quartz (SiO2) (space group P3221), C dopant on an O site next to a B dopant on a Si site, charge 0, spin 1/2, about C1 symmetry, nucleus: O with 2 Si at 1.61 to 1.63 Å, 2.93 Å from the atom with the most spin by r2SCAN on HSE06 geometries (remark: in a test radical the isotropic part was over 25% off the all-electron value) => isotropic ¹⁷O hyperfine coupling a -11.3 MHz, axial ¹⁷O hyperfine coupling b (A∥ = a + 2b) -1.90 MHz
monoclinic HfO2, Cu dopant on a Hf site, charge +1, spin 1, about C1 symmetry, nucleus: O with 2 Hf at 2.06 to 2.09 Å and 1 O at 2.30 Å, 2.71 Å from the atom with the most spin by DD-PBE0 on HSE06 geometries (remark: a lower, rearranged state exists; the ground state is unsure) => isotropic ¹⁷O hyperfine coupling a -21.8 MHz, axial ¹⁷O hyperfine coupling b (A∥ = a + 2b) -56.6 MHz, quadrupole coupling eQVzz/h of ¹⁷O -12.2 MHz, net spin on the atom (in its Voronoi cell) 0.731 electrons
β-Ga2O3, O monovacancy, charge +1, spin 1/2, on the O site with 3 Ga at a mean 1.91 Å, about Cs symmetry, nucleus: O with 3 Ga at 1.85 to 1.90 Å, 3.47 Å from the atom with the most spin, mean of 2 alike by PBEsol on HSE06 geometries (remark: this charge is never the stable one) => isotropic ¹⁷O hyperfine coupling a -20.0 MHz, axial ¹⁷O hyperfine coupling b (A∥ = a + 2b) -1.72 MHz, quadrupole coupling eQVzz/h of ¹⁷O 6.93 MHz, net spin on the atom (in its Voronoi cell) 0.017 electrons
InGaZnO4 (space group P2/m), Hf on In's site next to a vacancy of Zn, Ga and Zn ordered in rows, charge 0, spin 1/2, on the In site with 6 O at a mean 2.19 Å, about C1 symmetry, nucleus: O with 1 Ga at 1.89 Å and 1 Zn at 1.99 Å, with the most spin by r2SCAN on HSE06 geometries (remark: this charge is never the stable one; in a test radical the isotropic part was over 25% off the all-electron value) => isotropic ¹⁷O hyperfine coupling a -92.8 MHz, axial ¹⁷O hyperfine coupling b (A∥ = a + 2b) -116 MHz